formula & space group & theory & result \\
\hline
NaCuAs & P4/nmm & isotropic Eliashberg theory in PBEsol & T_c (isotropic Migdal–Eliashberg) 0.0 K \\
K2RhGaH6 & Fm-3m & HSE06 & calculated minimum vertical gap between the valence and conduction bands 1.13 eV \\